Simulation summary

Compound  Symmetry  Theory  Net moment [μB/atom]
CaTiAs$_{2}$  R$\bar{3}$m  r2SCAN meta-GGA  0.00
InGeTe  R-3m  r2SCAN+rVV10  0.00
Co$_{2}$(TeO$_{3}$)F$_{2}$  Pnma  r2SCAN+U  0.00
tetragonal calcium tungstate  -  r2SCAN meta-GGA  0.00
Be$_{2}$Si$_{2}$As$_{3}$P  C2  r2SCAN meta-GGA  0.00
Au2SiS3  P21/c  r2SCAN meta-GGA  0.00
double perovskite Ba2MnWO6  Fm-3m  r2SCAN+U  0.00
Ca$_{3}$Sn  Pnma  r2SCAN meta-GGA  0.00
Ag$_{2}$HgGeTeSe$_{3}$  P1  r2SCAN meta-GGA  0.00
Fe$_{11}$Co$_{5}$  P4/mmm  r2SCAN meta-GGA  2.42
B2 ScPt  -  revTPSS  0.00
Si$_{4}$Te$_{3}$Se  P2/c  r2SCAN+rVV10  0.00
LaTi$_{2}$Ir$_{2}$  I4/mmm  r2SCAN meta-GGA  0.00
PbGa$_{2}$O$_{4}$  Ama2  r2SCAN meta-GGA  0.00
LiTl$_{2}$InF$_{6}$  Fm$\bar{3}$m  r2SCAN meta-GGA  0.00
hexagonal La3CuSnSe7  P63, hexagonal  HSE06 hybrid DFT  0.00